Computed values

compound & case & method & remark & log10 of the reactive uptake coefficient at 300 °C, excluding site blocking by the layer \\
\hline
CH$_{3}$CH$_{2}$I(ads) → CH$_{3}$CHI(ads) + H(ads) on Mo(110) at a PhEt precoverage of 1.7 nm⁻² & 1.75 nm² cell, PhEt: ethylbenzene & harmonic transition-state theory on optB88-vdW//rev-vdW-DF2 & the same calculation in rev-vdW-DF2 missed its lab check on clean surfaces' barriers; the barrier may be far too high, as the path may not begin at the reactant's lowest pose; the layer rearranges into a higher form than its reference, and a lower one may exist; the search may have missed a lower arrangement of the layer; the path may rise further; any barrier to entering the layer is left out; only an estimate, as no saddle converged; further bonds break past the saddle & -6.2 \\
reaction Cu(P(CH3)3)(Cp)* → Cu(cyclo[CCHCHCHCH])(P(CH3)3)* + H* on Al-terminated θ-CuAl2(001) precovered with 6.6 CH3 per nm² & slab area 1.83 × 10⁻¹⁴ cm² per cell & harmonic transition-state theory on optB88-vdW//rev-vdW-DF2 & the same calculation in rev-vdW-DF2 missed its lab check on clean surfaces' barriers; the layer rearranges into a higher form than its reference, and a lower one may exist; may be too fast, as any rise to the separated fragments isn't counted & -7.4 \\